{"formula": "the reaction CH3NCH* → CH3NC* + H* on Mo/N-terminated β-Mo2N(001)", "xc": "rev-vdW-DF2", "remark": "this method missed its lab check", "activation energy (Ea) relative to the adsorbed reactant state [eV]": 0.50}
{"formula": "reaction [CH3][N]1[SiH]2[N]([CH3])[C]12[CH3]* → cyclo[C(CH3)(NCH3)N(CH3)SiH]* on Ir(111)", "xc": "RPBE//rev-vdW-DF2", "remark": "a pose with a barely broken bond is lower; it probably has a faster way to split; further bonds break past the saddle; the top lies below the separated reactants or products", "activation energy (Ea) relative to the adsorbed reactant state [eV]": 0.36}
{"formula": "dissociation of adsorbed CH3CH2CH2 into CH3CHCH2* and H* on Al-terminated Al3Ta(110)", "xc": "r2SCAN+rVV10//rev-vdW-DF2", "remark": "the same calculation in rev-vdW-DF2 missed its lab check", "activation energy (Ea) relative to the adsorbed reactant state [eV]": 1.15}
{"formula": "reaction Ru(chd)(CO)3* → Ru(cyclo[CH2CHCHCHCHCH])(CO)3* + H* on Ru(0001) precovered with 10.1 O per nm²", "case": "1.59 nm² cell, chd: 1,3-cyclohexadiene", "xc": "rev-vdW-DF2", "remark": "this method missed its lab check on clean surfaces' barriers", "activation energy (Ea) relative to the adsorbed reactant state [eV]": 1.21, "reverse reaction barrier with respect to separately adsorbed products [eV]": 0.90, "ETS − E(gas-phase reactant) [eV]": -0.30}
{"formula": "reaction Pt(cyclo[CCHCHCHCH])(CH3)3* → Pt(CH3)3* + cyclo[CCHCHCHCH]* on Si-terminated PtSi(011) (axes b < a < c)", "xc": "rev-vdW-DF2", "remark": "this method missed its lab check", "activation energy (Ea) relative to the adsorbed reactant state [eV]": 0.71}
{"formula": "Al(CH3)2Cl* → Al(CH3)Cl* + CH3* on the Al/Ni-terminated NiAl(110) surface with 12.8 preadsorbed Al atoms/nm²", "case": "lateral cell area: 0.94 nm²", "xc": "r2SCAN+rVV10//rev-vdW-DF2", "remark": "the same calculation in rev-vdW-DF2 missed its lab check on clean surfaces' barriers", "activation energy (Ea) relative to the adsorbed reactant state [eV]": 0.17, "ETS − E(gas-phase reactant) [eV]": -1.08, "transition-state destabilization relative to the clean surface, both energies referenced to the gas (positive = less stable) [eV]": -0.06}
{"formula": "reaction RhCp(CO)2* → Rh(cyclo[CCHCHCHCH])(CO)2* + H* on Rh(111) precovered with 5.1 H per nm²", "case": "lateral cell area: 1.57 nm²", "xc": "r2SCAN+rVV10//rev-vdW-DF2", "remark": "the same calculation in rev-vdW-DF2 missed its lab check on clean surfaces' barriers; the slab's lower magnetic state isn't used", "activation energy (Ea) relative to the adsorbed reactant state [eV]": 0.52, "ETS − E(gas-phase reactant) [eV]": -3.10, "transition-state destabilization relative to the clean surface, both energies referenced to the gas (positive = less stable) [eV]": 0.10}
{"formula": "reaction Ti(N(CH3)2)3* → Ti(N(CH3)2)2* + N(CH3)2* on Si-terminated C49-TiSi2(021) (axes a < c < b)", "xc": "optB88-vdW//rev-vdW-DF2", "remark": "the same calculation in rev-vdW-DF2 missed its lab check", "activation energy (Ea) relative to the adsorbed reactant state [eV]": 0.14}